DFT results

Task: estimate the HSE06 on r²SCAN geometries result for an In atom (neighbours O at 2.08, 2.09, 2.14 and 2.19 Å; H at 1.83 Å; nearest metal In at 3.29 Å; 1.83 Å from the defect) at two interstitial H from a split H2 (charge 0; as one H on metal and a hydroxyl; the metals nearest to either H are In at 1.8 Å, Ga at 2.6 Å, In at 2.7 Å, In at 2.7 Å and In at 2.8 Å) in amorphous ternary oxide containing indium and gallium in a mole ratio of 2 to 1 (remark: such values missed their lab check, which had only other elements; a learned potential made the glass).
Answer: ¹¹⁵In nuclear quadrupole coupling constant (C_Q) 259 MHz and electric-field-gradient (EFG) asymmetry η 0.45